First-principles data

FrK3Br4 (Cmmm) by PBEsol+D4+SOC (remark: without LO-TO splitting) → top zone-centre optical mode 135 cm-1
CaZr2Ir2 (I4/mmm), +3% biaxial strain in the (001) plane by DFT-r2SCAN → calculated bandgap 0.0 eV
MgTaCo2 (P4/mmm) by r²SCAN+rVV10 → electronic DOS in a window of about ±0.2 eV centered on the Fermi energy 0.460 states/eV per atom, average v_F 3.967 10⁵ m/s, spin polarisation in the vicinity of the Fermi level 44.86 %, max. atomic spin moment m_s 0.986 μ_B
MgCd2HgSe4 (I-42m), +1.2% biaxial strain in the (001) plane by DFT-HSE06 (remark: without LO-TO splitting) → top zone-centre optical mode 271 cm-1
tetragonal AlB₄N₅ (I4̄m2, #119), -1% uniaxial strain along [110] by DFT-PBEsol (remark: without LO-TO splitting) → top zone-centre optical mode 1195 cm-1
LaScCu2O2Te2 (P4mm) by TASK → average electron effective mass 0.98 m0
tetragonal RhIr₃Mo₄ (I4/mmm, #139) by revTPSS → calculated bandgap 0.0 eV
rhombohedral Sc₃YC₂ (R3̄m, #166) by DFT-r2SCAN → ΔE_f -0.6 eV per atom
tetragonal SrB₂C₂ (I4/mcm, #140) by DFT-r2SCAN → volumetric mass density 3.722 g/cm^3, nearest-neighbor distance averaged over all atoms 1.810 angstrom, lattice parameter a 5.399 angstrom, c-axis lattice parameter 8.158 angstrom, avg. NN distance at the Sr site (16 neighbors) 2.899 angstrom
monoclinic Li₂RbCs₃P₂ (Pm, #6), -1.5% uniaxial strain along [100] by DFT-r2SCAN → wavenumber of the lowest-lying optical phonon at the Brillouin zone centre (negative if imaginary) 37.18 cm-1, ⟨ε_∞⟩ 5.451, mean long-wavelength refractive index 2.335
Sr2AuBiO6 (C2/m) by r²SCAN+D3(BJ)-ATM → harmonic average of the effective mass of holes over crystal directions 2.899 m0
rhombohedral Al₆CuAuBa₂ (R3̄m, #166) by HISS → electronic DOS in a window of about ±0.2 eV centered on the Fermi energy 0.273 states/eV per atom
rhombohedral Sn₂Hg₃Se₄Te (R3m, #160) by DFT-r2SCAN (remark: doubtful) → nearest-neighbor distance averaged over all atoms 2.915 angstrom
rhombohedral Al₄C₃ (R3̄m, #166), +1.8% shear strain between [0001] and [11-20] by PBEsol0 → wavenumber of the lowest-lying optical phonon at the Brillouin zone centre (negative if imaginary) 175.4 cm-1
AgZnAsS4 (I-4) by DFT-r2SCAN → wavenumber of the lowest-lying optical phonon at the Brillouin zone centre (negative if imaginary) 54.73 cm-1, ⟨ε_∞⟩ 6.685, mean long-wavelength refractive index 2.586, double refraction (n_e − n_o) -0.036
RuPdNi2 (P4/mmm), on the lattice of MnPdNi2 by DFT-PBEsol → wavenumber of the lowest-lying optical phonon at the Brillouin zone centre (negative if imaginary) 152.8 cm-1
GaMo₂C MAX phase (P6₃/mmc, #194), +1% biaxial strain in the (0001) plane by r²SCAN+rVV10 → average volume per atom 13 Å³/atom
cubic Cu₃Ti (Pm3̄m, #221) by HSE12s (remark: doubtful) → C11 102.6 GPa, C12 148.6 GPa, C44 -50.88 GPa
trigonal Cd₂CaSb₂ (P3̄m1, #164), at 4 GPa by DFT-PBEsol → wavenumber of the lowest-lying optical phonon at the Brillouin zone centre (negative if imaginary) 52.60 cm-1
trigonal CrHfSi₂C₄ (P3m1, #156), on the lattice of HfMoSi2C4 by DFT-PBEsol → electronic DOS in a window of about ±0.2 eV centered on the Fermi energy 0.232 states/eV per atom, spin polarisation in the vicinity of the Fermi level 12.22 %, max. atomic spin moment m_s 1.573 μ_B
orthorhombic Bi₂S₂Se (Immm, #71) by DFT (LDA) → average volume per atom 29 Å³/atom
rhombohedral Ga₃InTe₂Se₂ (R3m, #160) by PET-OMat-S+D3(BJ) (machine-learned potential) (remark: without LO-TO splitting) → top zone-centre optical mode 280 cm-1
tetragonal Sc₂Rb₂F₄Br₃Cl (I4mm, #107) by DFT-PBEsol → average volume per atom 24 Å³/atom
trigonal Al₂AgAu₂Sr (P3̄m1, #164) by DFT-PBEsol (remark: without LO-TO splitting) → top zone-centre optical mode 279 cm-1